## Cl diffusion along the coincidence interface of Rh(111) with TiN(001), matched at 16:11 surface cells, rotated by 4.3°, TiN strained by 2.4% and -0.8%
r²SCAN results
remark: this method missed its lab check; an idealized interface
migration barrier of the pair of substitutional Cl and a vacancy on Rh sites (along [-101]): 1.99 eV
migration barrier of the pair of substitutional Cl and a vacancy on Rh sites (along [1-21]): 1.99 eV